{"compound": "AlGaAs₂(100) (P4̄m2) [zincblende (110)] covered by ScNi₂(110) (Fd3̄m)", "method": "r2SCAN+rVV10", "remark": "this method failed a lab check: work of separation", "ideal work of separation [J/m^2]": 2.47}